Rb3SbF6 (R3), Zn substituting for Sb, 1 in 4 by r2SCAN => theoretical largest Eg near the Fermi energy 4.451 eV, theoretical electronic gap between occupied and empty levels 0.000 eV
ordered Mg0.5Hg0.5S (R-3m, No. 166) by HSE06 => theoretical largest Eg near the Fermi energy 2.510 eV, theoretical electronic gap between occupied and empty levels 2.510 eV